DFT results

Ag4AsSe5 (I4) | r2SCAN | average interband ε₂ between 800 and 2500 nm 27
PbHfO3 (Pbam) | r2SCAN | energy separation between the two highest valence bands 0.00 eV